Computed values

compound; space group; functional; remark; result
Cr2NiRh6; C2/m; r2SCAN; -; "Curie point Tc 378 K; mean-field estimate of the ordering temperature 427 K; asymptotic Curie temperature 427 K; energy span of the magnon dispersion 143 meV"
Mn2O6Pt; P321; r2SCAN; -; "Curie point Tc 110 K; mean-field estimate of the ordering temperature 166 K; asymptotic Curie temperature -240 K; energy span of the magnon dispersion 33 meV"
BaEu(OH)2Cl2; P3m1; r2SCAN+U; -; "Curie point Tc 0.85 K; mean-field estimate of the ordering temperature 1.7 K; asymptotic Curie temperature 1.7 K; energy span of the magnon dispersion 0.18 meV"
Y3ZrS6; R-3; r2SCAN; -; "Curie point Tc 34 K; asymptotic Curie temperature 41 K"
Ag3Br6I2Re; C2/m; r2SCAN; -; "Curie point Tc 168 K; mean-field estimate of the ordering temperature 226 K; asymptotic Curie temperature 226 K; energy span of the magnon dispersion 88 meV"
Mn5TiV4; P4/mmm; r2SCAN; may be wrong, to judge by measurements; "Curie point Tc 2470 K; mean-field estimate of the ordering temperature 3630 K; asymptotic Curie temperature -6840 K; energy span of the magnon dispersion 1030 meV; magnon stiffness 9870 meV Å²; Aex 46 pJ/m"
melilite-type Eu2MgO7Si2; -; r2SCAN+U; -; "Curie point Tc 1.1 K; mean-field estimate of the ordering temperature 3.4 K; asymptotic Curie temperature 3.4 K; energy span of the magnon dispersion 0.47 meV; magnon stiffness 0.37 meV Å²; Aex 0.01 pJ/m"
AuCuV2; P4mm; r2SCAN; -; "Curie point Tc 357 K; mean-field estimate of the ordering temperature 452 K; asymptotic Curie temperature -161 K; energy span of the magnon dispersion 189 meV"
Sc3Co3Zn8; Immm; r2SCAN; -; Curie point Tc 519 K
Au2Eu3; R-3; r2SCAN+U; -; "Curie point Tc 162 K; mean-field estimate of the ordering temperature 189 K; asymptotic Curie temperature 186 K; energy span of the magnon dispersion 20 meV; magnon stiffness 79 meV Å²; Aex 4.8 pJ/m"
CoNiO6Y2; R-3; r2SCAN; -; "Curie point Tc 259 K; mean-field estimate of the ordering temperature 374 K; asymptotic Curie temperature 356 K; energy span of the magnon dispersion 278 meV; magnon stiffness 258 meV Å²; Aex 2.9 pJ/m"
BiV; Pmma; r2SCAN; -; Curie point Tc 404 K